With HSE06-D3(BJ)//r²SCAN+rVV10, we obtain for the etch step (*Ge)(*Si)SiCl2 + Cl(g) → (*Si)SiCl3 + *Ge• (Cl• breaking the Si-Ge back bond, from the Si side; once the site has reacted with 1 Cl2; Ge in place of one of the site's Si neighbours) on silicon (100)-(2×1) with a single chlorine on each dimer atom (1.18 nm² supercell) (remark: not checked against measurements; includes the strain of a crowded layer; without the halogen atom's spin-orbit coupling) an E_ads of the reactant prior to reaction (more negative = stronger binding) of -0.33 eV and a reaction energy ΔEr from the isolated reactants to the product of -2.58 eV.